Computed values

| compound | symmetry | system | functional | result |
|---|---|---|---|---|
| dimolybdenum nitride (Mo2N) | Pmmn | V_{Mo} (q = 0) center (14-fold site), 24-atom cell, N-rich | DFT (r2SCAN) | energy of formation 2.51 eV |
| MoTaS2Se2 | P2/m | - | r2SCAN+D3(BJ) | heat of formation -0.98 eV/atom |
| Ag2SrS2 | P-3m1 | - | hybrid DFT (HSE06) | heat of formation -1.03 eV/atom |
| NiPtCs2H6 | P-3m1 | - | DFT (r2SCAN) | mean atomic volume 17.0 Å^3/atom |